Computed values

Compound  Space group  System  Method  Remark  Result
Ba5Nb2O10  Cmc21  holes  r²SCAN with spin–orbit coupling  The holes are so heavy that they may hop rather than move in bands, which the calculation assumes  Seebeck coefficient at 900 K (doping 1e+18 per cm³) 872 μV/K; Seebeck coefficient at 900 K (doping 1e+19 per cm³) 674 μV/K; Seebeck coefficient at 900 K (doping 1e+20 per cm³) 476 μV/K; Seebeck coefficient at 900 K (doping 1e+21 per cm³) 279 μV/K
calcium zinc fluoride (CaZn2F6)  #162  -  DFT (r2SCAN)  -  nearest neighbours (Zn–F) 2.03 Å; nearest neighbours (Ca–F) 2.28 Å